Simulation summary

Calculations on gaseous Sc(iPr)Cl2 (name: dichloro(isopropyl)scandium) with CCSD(T)//ωB97X-D3(BJ) (remark: not checked against measurements) yield a vertical ionization energy of 8.82 eV, an adiabatic ionization energy (AIE) including structural rearrangement of the cation of 8.04 eV, an electron affinity (vertical) of 0.65 eV, an adiabatic electron affinity EA_ad (anion undergoes rearrangement) of 1.08 eV and a vertical photodetachment energy of the anion in its rearranged form of 1.50 eV.
Calculations on gaseous Hf(NHtBu)(OMe)3 (name: (tert-butylamido)trimethoxohafnium) with PBE0-D3(BJ)//ωB97X-D3(BJ) (remark: not checked against measurements) yield a vertical ionization energy of 7.81 eV and an adiabatic ionisation potential (AIP) of 7.33 eV.
With B2GP-PLYP-D3(BJ)//ωB97X-D3(BJ), we obtain for gaseous WF5(NiPr2) (name: (diisopropylamido)pentafluorotungsten) (remark: not checked against measurements) a vertical ionization energy of 9.87 eV, an electron affinity (vertical) of 1.97 eV, an adiabatic electron affinity (AEA) of 2.41 eV and a vertical electron detachment energy of the anion of 2.75 eV.
With r²SCAN-D4//ωB97X-D3(BJ), we obtain for gaseous Ni(CO)2(NCMe) (name: (acetonitrile)dicarbonylnickel) (remark: not checked against measurements; the double hybrid and the other functionals disagree) a vertical ionization energy of 8.54 eV and an adiabatic ionization energy (AIE) including structural rearrangement of the cation of 7.22 eV.
Calculations on gaseous LaCl3(NMe3) (name: trichloro(trimethylamine)lanthanum) with ωB97M-V//ωB97X-D3(BJ) (remark: not checked against measurements) yield a vertical ionization energy of 10.55 eV, an adiabatic IE to a weakly bound cationic complex of fragments of 8.55 eV, an adiabatic electron affinity (AEA) of 0.44 eV and a vertical electron detachment energy of the anion of 1.05 eV.
Calculations on gaseous Cu(acac)(PMe3) (name: (acetylacetonato)(trimethylphosphine)copper) with PBE0-D3(BJ)//ωB97X-D3(BJ) (remark: not checked against measurements; the double hybrid and the other functionals disagree) yield a vertical ionization energy of 6.94 eV and an adiabatic ionisation potential (AIP) of 6.39 eV.
With PBE0-D3(BJ)//ωB97X-D3(BJ), we obtain for gaseous Sc(OEt)3 (name: triethoxoscandium) (remark: not checked against measurements) a vertical ionization energy of 8.69 eV, an adiabatic ionisation potential (AIP) of 8.49 eV, an electron affinity (vertical) of 0.20 eV, an adiabatic electron affinity (AEA) of 0.33 eV and a vertical electron detachment energy of the anion of 0.68 eV.
With CCSD(T)//ωB97X-D3(BJ), we obtain for gaseous BH(tBu)2 (name: bis(tert-butyl)borane) a vertical ionization energy of 9.67 eV and an adiabatic ionisation potential (AIP) of 8.93 eV.
Calculations on gaseous ZrCpF2 (name: (cyclopentadienyl)difluorozirconium) with CCSD(T)//ωB97X-D3(BJ) (remark: not checked against measurements) yield a vertical ionization energy of 6.90 eV, an adiabatic ionisation potential (AIP) of 6.82 eV, an electron affinity (vertical) of 0.47 eV, an adiabatic electron affinity (AEA) of 0.56 eV and a vertical electron detachment energy of the anion of 0.61 eV.
Calculations on gaseous Co(MeCp)(chd) (name: (1,3-cyclohexadiene)(methylcyclopentadienyl)cobalt) with PBE0-D3(BJ)//ωB97X-D3(BJ) (remark: not checked against measurements; the double hybrid and the other functionals disagree) yield a vertical ionization energy of 6.47 eV, an adiabatic ionisation potential (AIP) of 6.10 eV, an adiabatic electron affinity (AEA) of 0.03 eV and a vertical electron detachment energy of the anion of 0.38 eV.
With ωB97M-V//ωB97X-D3(BJ), we obtain for gaseous Y(NH2)(NMe2)2 (name: amidobis(dimethylamido)yttrium) (remark: not checked against measurements) a vertical ionization energy of 7.54 eV, an adiabatic ionisation potential (AIP) of 6.98 eV, an adiabatic electron affinity (AEA) of 0.24 eV and a vertical electron detachment energy of the anion of 0.50 eV.
With CCSD(T)//ωB97X-D3(BJ), we obtain for gaseous YCl2(OSiMe3) (name: dichloro(trimethylsiloxo)yttrium) (remark: not checked against measurements) a vertical ionization energy of 10.39 eV, an adiabatic ionisation potential (AIP) of 9.29 eV and an electron affinity (vertical) of 1.07 eV.
Calculations on gaseous SbCl2(NEtMe) (name: dichloro(ethylmethylamido)antimony) with B2GP-PLYP-D3(BJ)//ωB97X-D3(BJ) (remark: not checked against measurements) yield a vertical ionization energy of 8.68 eV, an adiabatic electron affinity (AEA) of 1.43 eV and a vertical electron detachment energy of the anion of 2.75 eV.
Calculations on gaseous SbH(iPr)2 (name: hydridodiisopropylantimony) with ωB97M-V//ωB97X-D3(BJ) (remark: not checked against measurements) yield a vertical ionization energy of 8.23 eV and an adiabatic ionisation potential (AIP) of 7.77 eV.
Calculations on gaseous CrO2(OH)(OiPr) (name: hydroxo(isopropoxo)dioxochromium) with r²SCAN-D4//ωB97X-D3(BJ) (remark: not checked against measurements; the double hybrid and the other functionals disagree) yield a vertical ionization energy of 10.28 eV, an electron affinity (vertical) of 1.26 eV, an adiabatic electron affinity (AEA) of 2.26 eV and a vertical electron detachment energy of the anion of 3.07 eV.
Calculations on gaseous AlMe2(CH2Ph) (name: (benzyl)dimethylaluminium) with CCSD(T)//ωB97X-D3(BJ) yield a vertical ionization energy of 8.21 eV and an adiabatic ionisation potential (AIP) of 7.65 eV.